crystal	space group	case	method	remark	computed opt. band gap [eV]
LuCd$_4$O(BO$_3$)$_3$	Cm	structure relaxed at the r²SCAN level	G0W0 and the Bethe-Salpeter equation, for the lowest exciton, which may be dark or indirect	estimated for the indirect exciton, with the direct one at 4.06 eV	3.87